Compound & Symmetry & Functional & Remark & Result \\
\hline
monoclinic SrTa$_2$S$_4$O$_2$ & C2, monoclinic & r2SCAN & - & mass density 5.456 g/cm^3; average nearest-neighbor distance 2.246 Å; cell length a 5.744 Å; lattice parameter b 10.55 Å; unit-cell edge length c 6.129 Å; lattice angle β of the conventional cell 91.88 deg \\
rhombohedral GePb$_5$C$_2$ & R3m, rhombohedral & PBEsol & - & formation energy per atom 0.81 eV/atom \\
monoclinic Be$_2$SnGeP$_2$As$_2$ & C2, monoclinic & HSE03 & - & average volume per atom 19.8 Å^3/atom \\
Be4Zn4S5Se3 & R3m & r2SCAN+D3(BJ) & doubtful: it includes the strain energy of another functional's geometry & formation energy per atom -0.99 eV/atom \\